First-principles data

With DFT (PBEsol), we obtain for the (111) surface of Pd-Zn compound PdZn3 (space group Pm-3m) (slab thickness = 8.8 Å) a WF of 4.67 eV.